BiSe in R3m | r2SCAN+D4 | formation energy: -0.31 eV atom⁻¹; vs experimental value: BiSe (P-3m1): formation enthalpy = -46.1 kJ/mol (298.15 K)